DFT results

tetragonal GeSi11 in P-4m2, ε_biax = +3.6% in the (001) plane; LDA; energy relative to the unstrained structure 26.03 meV per atom; average of the two in-plane principal stresses (tension taken as positive) 5.562 GPa
HgTiO2Cl2 in Pmm2; LDA; me* 0.63 m_e
trigonal InGa3Se4 in P3m1; PET-MAD-S 1.6+D3(BJ) (machine-learned potential); average volume per atom 25.5 Å3/atom
Cd5Mg3S7Se in R3m; GGA-PBE; average volume per atom 25.4 Å3/atom
hexagonal SnSeTe in P6_3mc; r²SCAN+D3(BJ); volumetric mass density 6.494 g/cm³; mean nearest-neighbour (NN) spacing 2.913 Å; lattice parameter a 3.992 Å; c-axis lattice parameter 12.05 Å; average distance from the Sn site to its 6 nearest neighbors 2.935 Å
trigonal SbB5N6 in P3m1; GGA-PBE; density of states within about 0.4 eV of the Fermi energy 0.051 states/eV per atom
monoclinic Nb8AsP7 in C2, +1.5% uniaxial deformation along [100]; MACE-MPA-0 (machine-learned potential); energy relative to the unstrained structure 3.583 meV per atom; uniaxial stress (tension positive) 4.789 GPa
InScO3 in P3m1; LAK; me* 0.37 m_e
Tl2FeNiO4 in C2/c; PBE+U; lattice parameter a 9.436 Å; unit-cell edge length b 9.557 Å; c-axis lattice parameter 6.648 Å; interaxial angle β in the conventional cell 133.4 deg
W2SeTe3, ultrathin sheet; GGA-PBEsol; theoretical min. direct gap 1.161 eV
GeSiO4 in C2, +1.5% biaxial strain in the (001) plane, other dimensions held; GGA-PBEsol; mean nearest-neighbour (NN) spacing 1.688 Å; shortest Ge–neighbor distance in the first coordination shell 1.759 Å; maximum first-shell bond length around germanium 1.773 Å
trigonal HfSnS2Se2 in P3m1; PBEsol0; theoretical min. direct gap 2.753 eV
cubic Li6MnCl8 in Fm-3m; RPBE; theoretical band gap 2.71 eV
cubic GaP; GW (G0W0@PBE); theoretical min. direct gap 2.654 eV [expt.: smallest direct gap 2.74 eV (approximate)]
trigonal Mo2S3Se in P3m1, ε_biax = -3% in the (0001) plane; GFN1-xTB (tight binding) (remark: doubtful: it relaxed to a cell whose proportions differ from the given one's by over 8%); average volume per atom 17.5 Å3/atom
trigonal W3MoS4Se4 in P3m1, ε_biax = -2% in the (0001) plane; PET-OMat-S+D3(BJ) (machine-learned potential); energy relative to the unstrained structure 11.87 meV per atom; average of the two in-plane principal stresses (tension taken as positive) -5.249 GPa